Relaxed structures from a DFT study of O on C's site at the single Shockley stacking fault (3,1) on (0001) in SiC (P63mc); 4H polytype

They can include metastable forms, forms that only their symmetry keeps from distorting, and reference structures, such as a clean host or a free molecule. Many lattices were held, and may come from another functional. Learned potentials proposed many of the starting structures, and made any amorphous part.

A periodic cell with the fault and a point defect at one site (143 C, 1 O and 144 Si atoms), relaxed in r2SCAN:
288
Lattice="9.2277 -5.3276 0 0 10.6552 0 -1.538 -0.8879 30.2142" pbc="T T T"
Si 4.615 -2.664 0.004
Si 7.69 -2.664 0.004
Si 0.001 -0.001 0.004
Si 3.077 -0.001 0.004
Si 6.153 -0.001 0.004
Si 1.539 2.663 0.004
Si 4.615 2.663 0.005
Si 7.69 2.663 0.004
Si 0.001 5.327 0.004
Si 3.077 5.327 0.004
Si 6.152 5.327 0.004
Si 1.539 7.991 0.004
C 4.615 -2.665 1.892
C 7.69 -2.664 1.893
C 0.001 -0.001 1.893
C 3.077 -0.001 1.892
C 6.153 -0.001 1.892
C 1.539 2.663 1.892
C 4.614 2.663 1.893
C 7.691 2.663 1.892
C 0.001 5.327 1.893
C 3.077 5.327 1.892
C 6.152 5.327 1.892
C 1.539 7.991 1.893
Si 7.69 -4.44 2.519
Si 3.077 -1.777 2.519
Si 6.152 -1.777 2.519
Si 1.539 0.887 2.519
Si 4.615 0.887 2.519
Si 7.69 0.887 2.519
Si 0.001 3.551 2.519
Si 3.076 3.551 2.519
Si 6.153 3.551 2.519
Si 1.539 6.215 2.519
Si 4.614 6.215 2.519
Si 0.001 8.879 2.519
C 7.69 -4.44 4.401
C 3.076 -1.777 4.401
C 6.152 -1.777 4.401
C 1.538 0.887 4.402
C 4.614 0.887 4.401
C 7.69 0.887 4.401
C 0 3.551 4.401
C 3.076 3.551 4.401
C 6.152 3.551 4.401
C 1.538 6.215 4.401
C 4.614 6.215 4.401
C 0 8.878 4.401
Si 6.152 -3.553 5.035
Si 1.538 -0.889 5.035
Si 4.614 -0.889 5.034
Si 7.69 -0.889 5.034
Si 0 1.775 5.035
Si 3.076 1.775 5.035
Si 6.152 1.775 5.034
Si 1.538 4.439 5.035
Si 4.614 4.439 5.034
Si 7.69 4.439 5.035
Si 0 7.103 5.035
Si 3.076 7.103 5.034
C 6.152 -3.553 6.924
C 1.538 -0.889 6.923
C 4.614 -0.889 6.922
C 7.69 -0.889 6.922
C 0 1.775 6.923
C 3.076 1.775 6.924
C 6.152 1.775 6.922
C 1.538 4.439 6.923
C 4.614 4.439 6.922
C 7.69 4.439 6.923
C 0 7.102 6.924
C 3.076 7.102 6.922
Si 3.077 -1.777 7.549
Si 6.152 -1.776 7.55
Si 4.615 0.887 7.55
Si 7.69 0.887 7.55
Si 0 3.552 7.549
Si 3.076 3.551 7.55
Si 6.151 3.55 7.549
Si 1.538 6.214 7.55
Si 4.613 6.215 7.55
Si 7.69 -4.441 7.551
Si 1.538 0.887 7.551
Si 0 8.878 7.551
C 7.69 -4.44 9.433
C 3.078 -1.777 9.43
C 6.152 -1.776 9.432
C 1.539 0.887 9.433
C 4.615 0.887 9.432
C 7.689 0.887 9.432
C 0 3.553 9.43
C 3.076 3.552 9.432
C 6.151 3.55 9.43
C 1.539 6.214 9.432
C 4.613 6.214 9.432
C 0 8.878 9.433
Si 4.615 -2.665 10.066
Si 7.691 -2.662 10.064
Si 0 -0.001 10.068
Si 3.078 -0.002 10.064
Si 6.152 -0.001 10.068
Si 1.538 2.665 10.064
Si 4.613 2.662 10.066
Si 7.688 2.662 10.064
Si 0 5.328 10.066
Si 3.076 5.327 10.068
Si 6.15 5.325 10.064
Si 1.541 7.99 10.064
C 4.617 -2.666 11.955
C 7.691 -2.66 11.951
C 0 -0.001 11.958
C 3.08 -0.004 11.951
C 6.152 -0.001 11.96
C 1.537 2.668 11.951
C 4.612 2.662 11.956
C 7.685 2.661 11.951
C 0 5.33 11.955
C 3.076 5.327 11.96
C 6.148 5.323 11.951
C 1.543 7.989 11.951
Si 7.681 -4.435 12.573
Si 3.078 -1.778 12.582
Si 6.153 -1.778 12.584
Si 1.547 0.892 12.572
Si 4.612 0.887 12.584
Si 7.691 0.889 12.584
Si 3.075 3.55 12.584
Si 6.15 3.55 12.582
Si 0 3.554 12.582
Si 1.537 6.216 12.584
Si 4.616 6.215 12.584
Si 0 8.868 12.572
C 7.662 -4.424 14.444
C 1.566 0.903 14.444
C 0 8.846 14.444
C 3.071 -1.774 14.465
C 6.148 -1.773 14.475
C 4.619 0.888 14.475
C 7.688 0.882 14.475
C 0 3.545 14.465
C 3.08 3.555 14.475
C 6.157 3.554 14.464
C 1.539 6.209 14.475
C 4.609 6.216 14.475
Si 6.146 -3.549 15.08
Si 1.498 -0.866 15.085
Si 4.607 -0.888 15.089
Si 7.692 -0.896 15.089
Si 0 1.729 15.085
Si 3.082 1.778 15.081
Si 6.156 1.781 15.089
Si 1.535 4.432 15.089
Si 4.621 4.44 15.089
Si 7.73 4.462 15.085
Si 0 7.096 15.081
Si 3.071 7.108 15.089
C 6.155 -3.554 16.991
C 1.598 -0.923 16.989
C 4.617 -0.888 16.993
C 7.688 -0.886 16.992
Si 0 -0.001 16.959
C 0 1.844 16.989
C 3.073 1.773 16.991
C 6.151 1.773 16.993
C 1.54 4.441 16.993
C 4.611 4.439 16.993
C 7.63 4.404 16.989
C 0 7.106 16.991
C 3.077 7.1 16.992
Si 4.612 -2.664 17.606
Si 7.695 -2.66 17.607
Si 3.077 -0.007 17.608
Si 6.152 -0.001 17.599
Si 1.534 2.667 17.608
Si 4.616 2.664 17.606
Si 7.684 2.665 17.608
Si 0 5.324 17.606
Si 3.076 5.327 17.599
Si 6.151 5.321 17.607
Si 1.544 7.992 17.608
C 4.612 -2.663 19.515
C 7.699 -2.698 19.519
C 3.043 0.009 19.519
C 6.152 -0.001 19.511
C 1.53 2.629 19.519
C 4.617 2.665 19.515
C 7.715 2.688 19.519
C 0 5.324 19.515
C 3.076 5.327 19.511
C 6.186 5.336 19.519
C 1.513 8.015 19.519
O 0 -0.001 19.799
Si 4.609 -0.889 20.143
Si 7.693 -0.893 20.143
Si 6.155 1.78 20.143
Si 1.535 4.435 20.143
Si 4.62 4.439 20.143
Si 3.074 7.108 20.143
Si 6.145 -3.548 20.153
Si 1.573 -0.909 20.187
Si 0 1.816 20.187
Si 3.084 1.78 20.154
Si 7.656 4.419 20.187
Si 0 7.094 20.153
C 6.15 -3.551 22.047
C 4.612 -0.887 22.039
C 7.69 -0.891 22.039
C 3.079 1.777 22.047
C 6.155 1.776 22.039
C 1.539 4.437 22.039
C 4.617 4.441 22.039
C 0.001 7.1 22.047
C 3.074 7.104 22.039
C 1.537 -0.888 22.051
C 0.001 1.774 22.051
C 7.692 4.44 22.051
Si 4.611 -2.662 22.669
Si 7.682 -2.66 22.675
Si 0.001 0 22.686
Si 3.084 0.004 22.675
Si 6.152 0 22.664
Si 1.546 2.667 22.675
Si 4.618 2.665 22.669
Si 7.691 2.655 22.675
Si 0.001 5.323 22.669
Si 3.077 5.327 22.664
Si 6.145 5.332 22.675
Si 1.538 7.982 22.675
C 4.613 -2.663 24.553
C 7.69 -2.664 24.555
C 0.001 0 24.559
C 3.077 0 24.555
C 6.153 0 24.55
C 1.539 2.663 24.555
C 4.616 2.664 24.553
C 7.691 2.663 24.555
C 0.001 5.325 24.553
C 3.077 5.327 24.55
C 6.153 5.328 24.555
C 1.539 7.991 24.555
Si 7.689 -4.439 25.19
Si 3.077 -1.776 25.188
Si 6.151 -1.775 25.187
Si 1.541 0.889 25.19
Si 4.616 0.889 25.186
Si 7.691 0.886 25.186
Si 0.001 3.552 25.188
Si 3.078 3.552 25.186
Si 6.152 3.551 25.189
Si 1.539 6.213 25.186
Si 4.613 6.216 25.186
Si 0.001 8.877 25.19
C 7.69 -4.44 27.077
C 3.076 -1.776 27.077
C 6.152 -1.776 27.076
C 1.539 0.888 27.077
C 4.615 0.888 27.075
C 7.691 0.887 27.076
C 0.001 3.551 27.077
C 3.077 3.552 27.075
C 6.153 3.551 27.077
C 1.539 6.215 27.075
C 4.614 6.215 27.075
C 0.001 8.879 27.077
Si 4.615 -2.664 27.703
Si 7.69 -2.664 27.703
Si 0.001 -0.001 27.704
Si 3.077 0 27.703
Si 6.153 0 27.703
Si 1.539 2.664 27.703
Si 4.615 2.663 27.703
Si 7.69 2.663 27.703
Si 0.001 5.327 27.703
Si 3.077 5.327 27.702
Si 6.152 5.327 27.703
Si 1.539 7.991 27.703
C 4.615 -2.664 29.585
C 7.69 -2.664 29.585
C 0.001 -0.001 29.585
C 3.077 -0.001 29.585
C 6.153 0 29.585
C 1.539 2.663 29.585
C 4.614 2.663 29.585
C 7.691 2.663 29.585
C 0.001 5.327 29.585
C 3.077 5.327 29.584
C 6.152 5.327 29.585
C 1.539 7.991 29.585

A periodic cell with the fault and a point defect at one site (143 C, 1 O and 144 Si atoms), relaxed in r2SCAN:
288
Lattice="9.2277 -5.3276 0 0 10.6552 0 -1.538 -0.8879 30.2142" pbc="T T T"
Si 7.677 -2.671 0.003
Si 3.063 -0.008 0.003
Si 6.138 -0.008 0.004
Si 9.215 -0.008 0.003
Si 1.525 2.656 0.003
Si 4.601 2.655 0.003
Si 7.677 2.655 0.003
Si 3.063 5.318 0.004
Si 6.139 5.319 0.003
Si 9.215 5.319 0.003
Si 1.526 7.983 0.003
Si 4.601 7.983 0.003
C 4.605 -2.67 1.897
C 7.681 -2.67 1.897
C -0.009 -0.006 1.897
C 3.067 -0.007 1.897
C 6.143 -0.006 1.898
C 1.529 2.657 1.897
C 4.605 2.657 1.897
C 7.681 2.657 1.897
C -0.009 5.321 1.897
C 3.067 5.321 1.898
C 6.143 5.321 1.896
C 1.529 7.985 1.897
Si 7.681 -4.446 2.519
Si 3.068 -1.782 2.52
Si 6.143 -1.782 2.52
Si 1.53 0.882 2.52
Si 4.605 0.882 2.52
Si 7.681 0.882 2.52
Si -0.008 3.546 2.519
Si 3.068 3.545 2.52
Si 6.143 3.546 2.519
Si 1.53 6.209 2.52
Si 4.606 6.209 2.519
Si -0.008 8.873 2.519
C 7.686 -4.444 4.407
C 3.072 -1.78 4.407
C 6.148 -1.78 4.408
C 1.534 0.884 4.408
C 4.61 0.884 4.407
C 7.686 0.884 4.407
C -0.004 3.548 4.407
C 3.072 3.548 4.407
C 6.148 3.548 4.407
C 1.534 6.212 4.408
C 4.61 6.212 4.407
C -0.004 8.875 4.407
Si 6.148 -3.555 5.037
Si 1.534 -0.892 5.037
Si 4.61 -0.891 5.037
Si 7.687 -0.891 5.037
Si -0.003 1.772 5.037
Si 3.072 1.772 5.037
Si 6.148 1.772 5.037
Si 1.535 4.436 5.037
Si 4.61 4.436 5.037
Si 7.686 4.436 5.037
Si -0.003 7.1 5.037
Si 3.073 7.1 5.037
C 6.153 -3.553 6.931
C 1.539 -0.889 6.931
C 4.615 -0.888 6.931
C 7.691 -0.889 6.93
C 0.001 1.775 6.931
C 3.077 1.775 6.931
C 6.153 1.775 6.931
C 1.54 4.438 6.931
C 4.615 4.439 6.931
C 7.691 4.439 6.931
C 0.001 7.103 6.931
C 3.077 7.103 6.93
Si 7.691 -4.441 7.553
Si 3.078 -1.777 7.553
Si 6.154 -1.776 7.553
Si 1.539 0.887 7.553
Si 4.616 0.888 7.554
Si 7.691 0.888 7.553
Si 0.002 3.551 7.553
Si 3.078 3.551 7.554
Si 6.154 3.551 7.554
Si 1.54 6.215 7.553
Si 4.616 6.215 7.553
Si 0.001 8.879 7.553
C 7.696 -4.438 9.441
C 3.083 -1.774 9.441
C 6.158 -1.774 9.44
C 1.544 0.89 9.441
C 4.621 0.891 9.442
C 7.695 0.89 9.441
C 0.006 3.554 9.441
C 3.083 3.554 9.442
C 6.158 3.554 9.442
C 1.544 6.218 9.44
C 4.62 6.217 9.441
C 0.006 8.881 9.441
Si 4.622 -2.663 10.069
Si 7.697 -2.662 10.07
Si 0.007 0.002 10.07
Si 3.084 0.003 10.07
Si 6.159 0.002 10.071
Si 1.546 2.667 10.07
Si 4.622 2.667 10.074
Si 7.696 2.666 10.072
Si 0.006 5.332 10.069
Si 3.083 5.33 10.071
Si 6.158 5.329 10.072
Si 1.545 7.994 10.07
C 4.627 -2.662 11.961
C 7.702 -2.66 11.964
C 0.011 0.005 11.964
C 3.089 0.005 11.962
C 6.162 0.004 11.965
C 1.55 2.67 11.962
C 4.628 2.67 11.971
C 7.699 2.669 11.967
C 0.01 5.336 11.961
C 3.086 5.333 11.965
C 6.162 5.331 11.966
C 1.549 7.997 11.964
Si 7.7 -4.436 12.587
Si 3.092 -1.773 12.58
Si 6.164 -1.773 12.587
Si 1.551 0.894 12.582
Si 4.626 0.893 12.591
Si 7.699 0.893 12.589
Si 0.012 3.561 12.58
Si 3.088 3.558 12.591
Si 6.167 3.559 12.597
Si 1.548 6.222 12.587
Si 4.624 6.219 12.589
Si 0.01 8.884 12.587
C 7.704 -4.432 14.477
C 3.099 -1.773 14.463
C 6.167 -1.773 14.475
C 1.553 0.895 14.468
C 4.629 0.896 14.48
C 7.7 0.895 14.477
C 0.015 3.568 14.464
C 3.091 3.559 14.48
C 6.173 3.563 14.494
C 1.549 6.225 14.476
C 4.626 6.219 14.477
C 0.015 8.886 14.477
Si 6.162 -3.548 15.104
Si 1.565 -0.888 15.075
Si 4.632 -0.882 15.1
Si 7.703 -0.881 15.099
Si 0.014 1.797 15.076
Si 3.09 1.783 15.103
Si 6.167 1.784 15.113
Si 4.629 4.447 15.112
Si 1.553 4.45 15.101
Si 7.715 4.453 15.118
Si 0.009 7.109 15.104
Si 3.09 7.109 15.099
C 6.16 -3.552 16.991
C 1.58 -0.895 16.953
C 4.635 -0.883 16.986
C 7.703 -0.883 16.988
C 0.015 1.812 16.955
C 3.087 1.782 16.994
C 6.168 1.788 17
C 4.633 4.446 16.999
C 1.552 4.453 16.987
C 7.74 4.469 17.042
C 0.004 7.109 16.992
C 3.088 7.111 16.988
Si 0.091 0.05 17.5
Si 4.624 -2.659 17.624
Si 7.693 -2.66 17.604
Si 3.105 0.004 17.621
Si 6.167 0.005 17.626
Si 1.556 2.684 17.623
Si 4.626 2.671 17.63
Si 0.01 5.333 17.624
Si 3.088 5.337 17.626
Si 1.544 7.991 17.603
Si 7.704 2.674 17.654
Si 6.167 5.334 17.653
O 0.573 0.32 19.146
C 4.612 -2.668 19.516
C 7.696 -2.703 19.495
C 3.114 -0.009 19.519
C 6.159 -0.021 19.516
C 7.666 2.647 19.535
C 1.544 2.695 19.52
C 4.613 2.664 19.52
C -0.006 5.33 19.516
C 3.057 5.342 19.516
C 6.116 5.318 19.534
C 1.509 8.018 19.494
Si 6.142 -3.577 20.149
Si 1.561 -0.88 20.117
Si 4.629 -0.9 20.149
Si 7.695 -0.903 20.141
Si 0.01 1.777 20.12
Si 3.081 1.78 20.142
Si 1.532 4.456 20.15
Si -0.027 7.111 20.149
Si 3.066 7.115 20.141
Si 6.146 1.765 20.154
Si 4.597 4.441 20.154
Si 7.65 4.427 20.267
C 6.132 -3.572 22.042
C 1.5 -0.88 22.002
C 4.594 -0.904 22.041
C 7.674 -0.907 22.034
C -0.013 1.74 22.006
C 3.062 1.768 22.035
C 6.127 1.751 22.047
C 1.514 4.431 22.042
C 4.579 4.431 22.047
C -0.027 7.097 22.042
C 3.051 7.099 22.034
C 7.609 4.394 22.143
Si 4.594 -2.677 22.665
Si 7.671 -2.685 22.651
Si -0.053 -0.03 22.655
Si 3.055 -0.005 22.655
Si 6.132 -0.019 22.667
Si 1.522 2.648 22.656
Si 7.649 2.635 22.7
Si 4.596 2.654 22.667
Si -0.022 5.318 22.665
Si 3.048 5.32 22.667
Si 6.106 5.308 22.7
Si 1.51 7.987 22.65
C 7.676 -2.681 24.542
C 3.054 -0.01 24.544
C 1.518 2.65 24.544
C 1.517 7.988 24.542
C 4.593 -2.676 24.552
C -0.019 -0.012 24.55
C 6.134 -0.016 24.554
C 7.67 2.637 24.579
C 4.595 2.653 24.554
C -0.021 5.316 24.552
C 3.053 5.32 24.554
C 6.119 5.323 24.579
Si 7.67 -4.453 25.185
Si 3.056 -1.784 25.178
Si 6.134 -1.792 25.179
Si 1.517 0.876 25.179
Si 4.595 0.876 25.18
Si 7.67 0.869 25.196
Si -0.017 3.539 25.178
Si 3.055 3.541 25.18
Si 6.132 3.54 25.192
Si 1.516 6.208 25.179
Si 4.588 6.208 25.196
Si -0.021 8.868 25.185
C 7.673 -4.45 27.078
C 3.058 -1.785 27.073
C 6.136 -1.789 27.075
C 1.522 0.878 27.075
C 4.597 0.876 27.075
C 7.672 0.872 27.085
C -0.016 3.54 27.074
C 3.058 3.542 27.075
C 6.134 3.541 27.083
C 1.519 6.208 27.075
C 4.592 6.207 27.085
C -0.017 8.869 27.078
Si 4.596 -2.673 27.701
Si 7.674 -2.675 27.699
Si -0.016 -0.01 27.7
Si 3.059 -0.01 27.698
Si 6.134 -0.013 27.701
Si 1.522 2.653 27.698
Si 4.596 2.653 27.7
Si 7.673 2.652 27.701
Si -0.016 5.316 27.701
Si 3.056 5.318 27.701
Si 6.134 5.318 27.701
Si 1.521 7.983 27.699
C 4.6 -2.671 29.588
C 7.677 -2.672 29.587
C -0.013 -0.008 29.588
C 3.062 -0.009 29.587
C 6.137 -0.01 29.589
C 1.525 2.655 29.587
C 4.599 2.654 29.587
C 7.677 2.655 29.589
C -0.012 5.318 29.588
C 3.061 5.319 29.589
C 6.138 5.32 29.589
C 1.525 7.983 29.587

A periodic cell with the fault and a point defect at one site (143 C, 1 O and 144 Si atoms), relaxed in r2SCAN:
288
Lattice="9.2277 -5.3276 0 0 10.6552 0 -1.538 -0.8879 30.2142" pbc="T T T"
Si 9.226 -5.319 0.001
Si 4.612 -2.655 0.003
Si 7.687 -2.655 0.002
Si 3.074 0.009 0.002
Si 6.15 0.009 0.002
Si 9.226 0.009 0.001
Si 1.536 2.673 0.002
Si 4.613 2.672 0.002
Si 7.688 2.673 0.003
Si 3.074 5.337 0.002
Si 6.15 5.337 0.001
Si 1.536 8.001 0.001
C 4.614 -2.659 1.896
C 7.69 -2.659 1.895
C 0 0.005 1.895
C 3.076 0.005 1.895
C 6.152 0.005 1.896
C 1.538 2.668 1.895
C 4.614 2.668 1.896
C 7.691 2.669 1.896
C 0 5.333 1.895
C 3.076 5.333 1.895
C 6.152 5.332 1.895
C 1.538 7.997 1.895
Si 7.69 -4.436 2.518
Si 3.076 -1.772 2.518
Si 6.152 -1.772 2.518
Si 1.539 0.892 2.518
Si 4.615 0.892 2.518
Si 7.691 0.892 2.518
Si 0.001 3.556 2.517
Si 3.076 3.556 2.518
Si 6.153 3.556 2.518
Si 1.538 6.22 2.518
Si 4.614 6.22 2.518
Si 0.001 8.884 2.518
C 7.692 -4.439 4.405
C 3.078 -1.775 4.406
C 6.154 -1.775 4.406
C 1.54 0.888 4.406
C 4.616 0.888 4.406
C 7.692 0.888 4.405
C 0.002 3.552 4.405
C 3.078 3.552 4.405
C 6.154 3.552 4.406
C 1.54 6.216 4.405
C 4.616 6.216 4.406
C 0.003 8.88 4.406
Si 6.154 -3.552 5.035
Si 1.541 -0.888 5.035
Si 4.617 -0.888 5.035
Si 7.693 -0.888 5.035
Si 0.003 1.776 5.035
Si 3.079 1.775 5.035
Si 6.155 1.775 5.035
Si 1.541 4.439 5.035
Si 4.616 4.439 5.035
Si 7.692 4.439 5.035
Si 0.003 7.103 5.035
Si 3.078 7.103 5.035
C 6.156 -3.556 6.929
C 1.542 -0.892 6.929
C 4.618 -0.892 6.929
C 7.694 -0.892 6.928
C 0.004 1.772 6.929
C 3.08 1.771 6.929
C 6.156 1.771 6.929
C 1.542 4.435 6.929
C 4.618 4.435 6.928
C 7.694 4.435 6.929
C 0.004 7.099 6.929
C 3.08 7.099 6.929
Si 7.694 -4.445 7.551
Si 3.08 -1.781 7.551
Si 6.157 -1.781 7.551
Si 1.542 0.883 7.551
Si 4.618 0.883 7.551
Si 7.695 0.882 7.552
Si 0.005 3.547 7.551
Si 3.08 3.547 7.551
Si 6.156 3.546 7.551
Si 1.542 6.21 7.552
Si 4.618 6.21 7.551
Si 0.004 8.874 7.551
C 7.696 -4.448 9.439
C 3.082 -1.785 9.439
C 6.159 -1.784 9.438
C 1.544 0.88 9.439
C 4.62 0.879 9.439
C 7.696 0.878 9.44
C 0.006 3.543 9.439
C 3.081 3.543 9.439
C 6.157 3.542 9.438
C 1.543 6.205 9.44
C 4.62 6.206 9.438
C 0.006 8.87 9.439
Si 4.623 -2.674 10.065
Si 7.697 -2.673 10.069
Si 0.006 -0.01 10.068
Si 3.082 -0.009 10.068
Si 6.158 -0.009 10.069
Si 1.544 2.655 10.07
Si 4.619 2.654 10.069
Si 7.696 2.653 10.068
Si 0.006 5.317 10.072
Si 3.082 5.318 10.069
Si 6.159 5.318 10.067
Si 1.544 7.98 10.067
C 4.627 -2.679 11.956
C 7.699 -2.677 11.963
C 0.008 -0.013 11.962
C 3.083 -0.014 11.962
C 6.158 -0.012 11.963
C 7.696 2.649 11.961
C 1.545 2.652 11.964
C 4.619 2.651 11.962
C 0.007 5.311 11.969
C 3.084 5.315 11.963
C 6.161 5.313 11.961
C 1.547 7.976 11.96
Si 7.698 -4.453 12.584
Si 3.09 -1.794 12.574
Si 6.161 -1.789 12.584
Si 1.545 0.876 12.584
Si 4.62 0.875 12.588
Si 7.696 0.873 12.589
Si 0.008 3.534 12.594
Si 3.083 3.539 12.588
Si 6.158 3.536 12.582
Si 1.545 6.2 12.589
Si 4.624 6.201 12.583
Si 0.008 8.863 12.579
C 7.697 -4.457 14.473
C 3.099 -1.802 14.455
C 6.163 -1.791 14.472
C 1.547 0.871 14.473
C 4.62 0.874 14.477
C 7.697 0.871 14.477
C 0.008 3.526 14.491
C 3.083 3.538 14.477
C 6.157 3.532 14.468
C 1.545 6.195 14.479
C 4.627 6.197 14.47
C 0.01 8.861 14.466
Si 6.16 -3.564 15.099
Si 1.568 -0.917 15.061
Si 4.627 -0.905 15.095
Si 7.698 -0.905 15.108
Si 0.006 1.746 15.112
Si 3.082 1.764 15.104
Si 6.16 1.76 15.104
Si 1.545 4.419 15.113
Si 4.623 4.423 15.099
Si 7.692 4.419 15.08
Si 0.007 7.087 15.103
Si 3.089 7.08 15.094
C 1.59 -0.931 16.931
C 6.16 -3.561 16.985
C 4.628 -0.904 16.984
C 7.699 -0.906 16.993
C 0.002 1.716 17.035
C 3.077 1.766 16.993
C 6.159 1.764 16.992
C 1.539 4.412 17.003
C 4.626 4.423 16.987
C 7.689 4.419 16.967
C 0.005 7.091 16.993
C 3.093 7.073 16.98
Si 0.041 -0.105 17.491
Si 4.619 -2.679 17.62
Si 7.689 -2.677 17.645
Si 3.094 -0.011 17.595
Si 6.16 -0.008 17.625
Si 4.619 2.652 17.625
Si 7.694 2.653 17.638
Si 0.003 5.313 17.629
Si 3.085 5.301 17.625
Si 6.159 5.325 17.611
Si 1.561 7.952 17.607
Si 1.53 2.634 17.654
O 0.158 -0.615 19.134
C 4.602 -2.66 19.512
C 7.635 -2.594 19.524
C 3.053 -0.001 19.489
C 6.134 0.035 19.515
C 1.48 2.627 19.543
C 4.596 2.664 19.516
C 7.689 2.714 19.533
C -0.01 5.331 19.52
C 3.082 5.298 19.515
C 6.165 5.353 19.497
C 1.58 7.919 19.505
Si 6.144 -3.526 20.144
Si 1.603 -0.985 20.09
Si 4.609 -0.88 20.139
Si 3.041 1.781 20.15
Si 6.148 1.81 20.148
Si 4.627 4.435 20.141
Si -0.008 7.107 20.14
Si 3.095 7.064 20.147
Si 7.666 -0.854 20.152
Si 1.52 4.419 20.153
Si 7.751 4.575 20.153
Si -0.142 1.786 20.273
C 6.149 -3.528 22.04
C 1.502 -0.861 21.975
C 4.6 -0.868 22.032
C 7.673 -0.856 22.046
C 3.06 1.797 22.041
C 6.142 1.802 22.041
C 1.535 4.464 22.045
C 4.615 4.459 22.035
C 7.699 4.468 22.042
C -0.008 7.118 22.034
C 3.073 7.12 22.038
C -0.015 1.856 22.141
Si 3.059 0.022 22.644
Si 1.524 8.007 22.648
Si 4.608 -2.645 22.663
Si 7.671 -2.618 22.7
Si 6.138 0.028 22.665
Si -0.013 0.051 22.663
Si 1.532 2.704 22.694
Si 4.606 2.684 22.663
Si 7.686 2.686 22.658
Si -0.008 5.345 22.665
Si 3.074 5.346 22.664
Si 6.151 5.351 22.659
C 3.061 0.014 24.537
C 7.687 2.682 24.548
C 6.15 5.346 24.548
C 1.531 8.013 24.538
C 4.607 -2.644 24.551
C 7.672 -2.637 24.578
C 0 0.017 24.554
C 6.141 0.02 24.553
C 1.543 2.688 24.575
C 4.607 2.683 24.551
C -0.006 5.345 24.553
C 3.074 5.346 24.552
Si 7.686 -4.421 25.184
Si 3.068 -1.759 25.176
Si 6.139 -1.754 25.194
Si 1.533 0.907 25.185
Si 4.603 0.906 25.176
Si 7.683 0.906 25.181
Si -0.005 3.571 25.19
Si 3.076 3.573 25.193
Si 6.149 3.569 25.178
Si 1.533 6.234 25.177
Si 4.611 6.234 25.18
Si -0.005 8.898 25.18
C 7.687 -4.426 27.077
C 3.07 -1.761 27.072
C 6.143 -1.759 27.084
C 1.535 0.902 27.078
C 4.606 0.902 27.072
C 7.684 0.902 27.075
C -0.004 3.567 27.082
C 3.075 3.569 27.083
C 6.148 3.566 27.074
C 1.535 6.231 27.072
C 4.611 6.231 27.075
C -0.004 8.892 27.074
Si 4.608 -2.649 27.7
Si 7.685 -2.649 27.7
Si -0.003 0.013 27.699
Si 3.071 0.013 27.699
Si 6.145 0.016 27.699
Si 1.536 2.678 27.7
Si 4.611 2.678 27.699
Si 7.686 2.677 27.697
Si -0.004 5.343 27.699
Si 3.073 5.344 27.699
Si 6.149 5.341 27.698
Si 1.534 8.005 27.697
C 4.61 -2.654 29.587
C 7.687 -2.654 29.587
C -0.002 0.009 29.586
C 3.074 0.009 29.586
C 6.149 0.011 29.587
C 1.536 2.673 29.587
C 4.613 2.673 29.587
C 7.688 2.674 29.585
C -0.002 5.338 29.586
C 3.074 5.339 29.587
C 6.15 5.337 29.586
C 1.536 8.001 29.585
